BEEF-vdW run on orthorhombic Ge₅Si₄C [Imm2, orthorhombic], -0.5% equibiaxial strain in (001) finished: DOS near E_F (about ±0.2 eV) = 0.076 states/eV per atom
DFT-HSE06 run on cubic IrIn₂ intermetallic [Fm3̄m, cubic], fixed IrPb₂ cell finished: DOS near E_F (about ±0.2 eV) = 0.444 states/eV per atom, avg. Fermi velocity v_F = 9.490 10⁵ m/s
DFT-r2SCAN run on tetragonal Ti₃HfCN₃ [P4/mmm, tetragonal] finished: DOS near E_F (about ±0.2 eV) = 0.378 states/eV per atom
DFT (LDA) run on CsCl-type CoSi [Pm-3m], -4.5% biaxial strain in the (001) plane finished: DOS near E_F (about ±0.2 eV) = 0.720 states/eV per atom, avg. Fermi velocity v_F = 3.119 10⁵ m/s, spin polarization near the Fermi level = 8.45 %, largest on-site spin moment = 0.288 μ_B
GW (G₀W₀@PBE) run on rock-salt HfN [Fm-3m] finished: DOS near E_F (about ±0.2 eV) = 0.291 states/eV per atom, avg. Fermi velocity v_F = 11.54 10⁵ m/s
DFT (LDA) run on tetragonal hafnium iron germanide (Hf₅Fe₄Ge) [P4/mmm, tetragonal] finished: DOS near E_F (about ±0.2 eV) = 0.480 states/eV per atom
BEEF-vdW run on trigonal barium scandium rhodium oxide (BaScRhO₆) [P312, trigonal] finished: DOS near E_F (about ±0.2 eV) = 0.658 states/eV per atom, spin polarization near the Fermi level = 67.46 %, largest on-site spin moment = 0.926 μ_B
OFR2 run on Co7Sn [Fm-3m] finished: DOS near E_F (about ±0.2 eV) = 0.995 states/eV per atom, spin polarization near the Fermi level = -65.46 %, largest on-site spin moment = 1.792 μ_B
DFT-r2SCAN run on AsS [P63/mmc] finished: DOS near E_F (about ±0.2 eV) = 0.431 states/eV per atom, avg. Fermi velocity v_F = 9.578 10⁵ m/s
HSE06+D3(BJ) run on V2Se [P4/nmm], +2.4% uniaxial strain along [001] finished: DOS near E_F (about ±0.2 eV) = 0.473 states/eV per atom
DFT-PBEsol run on Co2AlGe [Fm-3m] finished: DOS near E_F (about ±0.2 eV) = 0.389 states/eV per atom, avg. Fermi velocity v_F = 4.804 10⁵ m/s, spin polarization near the Fermi level = 34.53 %, G_VRH = 89.60 GPa, isotropic Young's modulus in the Voigt–Reuss–Hill (VRH) scheme = 233.7 GPa, elastic modulus C11 = 287.0 GPa
DFT-PBEsol run on tetragonal Sc₂Pd₂Pb intermetallic [P4/mbm, tetragonal], -1.5% equibiaxial strain in (110) (remark: doubtful) finished: DOS near E_F (about ±0.2 eV) = 0.472 states/eV per atom